Within PBE, a tetragonal AsIn3Sb2(100) slab [I-4m2] (4.6 Å thick) is found to have an ionization potential of 4.80 eV. Within PBE+D3(BJ), a trigonal ordered Ga0.5Al0.5N(11-20) slab [P3m1] (6.3 Å thick) is found to have an ionization potential of 5.89 eV. A (110)-oriented surface of tiemannite (HgSe) (8.9 Å thick) was studied in PBE+D3(BJ), where its ionization potential equals 5.36 eV. Experiment gives HgSe (F-43m) an ionisation energy of 5.8 eV (photoelectric threshold). an α-BeO(11-20) slab (10.8 Å thick) was studied in PW91, where its ionization potential equals 7.39 eV. a trigonal AlGaInSb3(11-20) slab [P3m1] (8.9 Å thick) was studied in HSE06, where its ionization potential equals 5.08 eV. A free-standing 2D crystal of monoclinic PtS2Se2Zr [Pm] (layer number N = 1) was studied in r2SCAN+D3(BJ) (remark: doubtful), where its ionization potential equals 6.11 eV. A free-standing 2D crystal of Pt3SSe5 was studied in r²SCAN (remark: doubtful), where its ionization potential equals 6.19 eV. a wurtzite InP(11-20) slab [P63mc] (6.3 Å thick) was studied in r²SCAN, where its ionization potential equals 5.70 eV. As measured, InP (F-43m) has an ionisation energy of 5.75 eV. Within HSE06@PBE, a monoclinic ordered GaAs0.8Sb0.2(010) slab [Cm] (6.1 Å thick) is found to have an ionization potential of 5.25 eV. a beta-N4Si3(0001) slab (4.4 Å thick) was studied in HSE06, where its ionization potential equals 6.64 eV. Within PBE, the (11-20) surface of GaAlNAs [R3m] (5.3 Å film) is found to have an ionization potential of 4.72 eV. Within LDA, a monoclinic ordered In0.5Ga0.5As(010) slab [Cm] (10.5 Å thick) is found to have an ionization potential of 4.97 eV.